Task: estimate the LAK on r2SCAN geometries result for monoclinic β-Ga2O3 (C2/m) with 1.67% of the Ga atoms replaced by Ti (6.3×10²⁰ cm⁻³) (periodic array of neutral dopants, site beside 6 O, at the undoped r2SCAN lattice, no spin-orbit coupling) (remark: not checked against measurements; dopant states pin the Fermi level, so the carrier count is an estimate).
Answer: mean energy of the lowest majority-spin Ti d level in the conduction band above the valence band edge 3.43 eV, bottom edge of the lowest Ti d level (majority spin) in the CB relative to the VBM 3.43 eV, top of the lowest Ti d level for majority spin inside the conduction band, VBM-referenced 3.44 eV, occupancy of the lowest majority-spin Ti d level in the conduction band 93 % and Ti character of the lowest majority spin Ti d-derived conduction-band level 89 %